Within TASK on r2SCAN geometries, β-Ga2O3:Zr (C2/m) with [Zr] = 3.2×10²¹ cm⁻³ (8.33% of the Ga sites) (uncharged dopants in a regular array, each next to 6 oxygen atoms, r2SCAN lattice as before doping, SOC ignored) (remark: not checked against measurements; dopant states pin the Fermi level, so the carrier count is an estimate) is found to have a mean energy of the second-lowest Zr d level in the conduction band (above the valence band edge) of 6.29 eV, a bottom of the second-lowest Zr d level in the conduction band (above the valence band edge) of 5.95 eV, a top of the second-lowest Zr d level in the conduction band (above the valence band edge) of 6.62 eV, a filling of the second-lowest Zr d level in the conduction band of 0.0 % and a share on Zr of the second-lowest Zr d level in the conduction band of 71 %.